Calculated properties

Crystal; Case; Functional; Remark; Ir 4f7/2 binding energy (referenced to the Fermi level, calibrated to one measured line) [eV]; XPS chemical shift of Ir 4f7/2 from the substrate component [eV]
p(2×2)-O/Ir(111) (0.25 ML, fcc hollow); "surface Ir atom (bonded to 9 Ir, and to F of the adsorbate; 1.2 Å below the adsorbate-free surface's top heavy atom; one of 2 alike) beside intact adsorbed WF6, θ = 0.98 nm⁻²"; RPBE ΔSCF on r2SCAN+rVV10 geometries; "its lab check passed, but had no case like this; partly dissociated, with a bond stretched by over 18%; a bond of the surface opens"; 60.63; -0.18